First-principles data

Crystal & System & Theory & Remark & Nuclear quadrupole coupling constant C_Q of ⁶⁷Zn [MHz] \\
\hline
amorphous 5:1:6 indium-gallium-zinc oxide & Zn atom (bonded to 4 O; 3.80 Å from the defect) at an O vacancy (charge 0; the missing O was bonded to 1 In, 1 Ga and 2 Zn; nearest metals Ga at 1.7 Å, In at 1.8 Å, Zn at 1.9 Å, Zn at 2.8 Å and Zn at 2.9 Å) & HSE06 on r2SCAN geometries & such values missed their lab check; a learned potential made the glass & 22.2 \\
amorphous 4:1:1 indium-gallium-zinc oxide & Zn atom (bonded to 4 O; 2.43 Å from the defect) at interstitial H (charge +1; as a hydroxyl; nearest metals Zn at 2.4 Å, In at 2.5 Å, In at 2.6 Å, In at 2.7 Å and In at 2.7 Å) & HSE06 on r2SCAN geometries & such values missed their lab check; a learned potential made the glass & -18.3 \\